formula & space group & case & method & remark & result \\
\hline
Ti2BiSbO6 & Cm & - & PBE & - & mean distance from the Ti site to its 6 nearest neighbours 2.156 Å \\
WSSe & - & 2D sheet & PBE0@PBE & doubtful & electron affinity 3.35 eV \\
NbTaAl2O8 & Cm & -2.4% biaxial strain in the (010) plane & PBE & - & longest distance from O to its first shell of neighbours 2.142 Å; strain normal to the (010) plane 1.591 % \\
ZnMgO2 & R3m & +2.4% biaxial strain in the (0001) plane, other dimensions held & r2SCAN & - & static dielectric constant 7.8 \\
Ru3Mn2Si3 & Pbam & - & PBE & - & formation energy -0.35 eV per atom \\
Ni4PtCoFe4 & Pm & - & MACE-MPA-0 (machine-learned potential) & - & lowest optical phonon at the zone centre (negative if imaginary) 62.39 cm⁻¹ \\
In2ScYN4 & P2/m & - & GW (G0W0@PBE) & - & calculated smallest direct gap 2.965 eV \\
Zr3HfC2N2 & Cm & -0.75% biaxial strain in the (100) plane & PET-MAD-S 1.6 (machine-learned potential) & - & volume 12.3 Å³ per atom \\